| Compound | Case | Functional | Remark | Thermochemical threshold energy at 0 K [eV] |
|---|---|---|---|---|
| gas-phase dissociative electron attachment e⁻ + SiMeBr → SiBr⁻ + CH3 | - | ωB97M-V//ωB97X-D3(BJ) | not checked against measurements | 1.93 |
| the gas-phase dissociative ionization e⁻ + TeEtF → TeF⁺ + C2H5 + 2 e⁻ | - | B2GP-PLYP-D3(BJ)//ωB97X-D3(BJ) | not checked against measurements | 11.30 |
| electron-impact fragmentation of SiH2(NH2)2 gas into the cation SiH(NH2)2⁺ and the atomic anion H⁻ | - | r²SCAN-D4//ωB97X-D3(BJ) | not checked against measurements | 9.04 |
| the gas-phase ion-pair formation e⁻ + SnH3(vinyl) → SnH2(vinyl)⁺ + H⁻ + e⁻ | - | PBE0-D3(BJ)//ωB97X-D3(BJ) | not checked against measurements | 9.47 |
| the gas-phase dissociative electron attachment e⁻ + SiCpMe → SiMe⁻ + Cp | - | PBE0-D3(BJ)//ωB97X-D3(BJ) | not checked against measurements | 2.13 |
| electron ionization of gaseous NbCl5(OH2) with neutral loss of NbCl5 to leave H2O⁺ and 2 free electrons | - | B2GP-PLYP-D3(BJ)//ωB97X-D3(BJ) | not checked against measurements | 13.11 |
| the gas-phase dissociative ionization e⁻ + iPrCpH → C7H9⁺ (SMILES C[CH]C1=CC=CC1) + CH3 + 2 e⁻ | parent molecule: 1-isopropylcyclopentadiene | PBE0-D3(BJ)//ωB97X-D3(BJ) | - | 9.28 |
| gas-phase dissociative electron attachment e⁻ + SiEtCl → SiEt⁻ + Cl | - | B2GP-PLYP-D3(BJ)//ωB97X-D3(BJ) | not checked against measurements | 3.67 |
| electron ionization of gaseous Ir(CO)(N2) with neutral loss of Ir(CO) to leave N2⁺ and 2 free electrons | - | CCSD(T)//ωB97X-D3(BJ) | not checked against measurements | 16.58 |
| the gas-phase dissociative ionization e⁻ + Al(MeCp) → Al⁺ + MeCp + 2 e⁻ | - | B2GP-PLYP-D3(BJ)//ωB97X-D3(BJ) | not checked against measurements | 9.80 |
| gas-phase DEA reaction WBr3 + e⁻ → WBr2⁻ + Br | - | r²SCAN-D4//ωB97X-D3(BJ) | not checked against measurements; a ground state's spin is unsure | 1.89 |
| gas-phase electron-impact dissociative ionization e + Mo(C4H6)(CO) → Mo(C4H6)⁺ + CO + 2e | ligand: butadiene | ωB97M-V//ωB97X-D3(BJ) | not checked against measurements | 7.65 |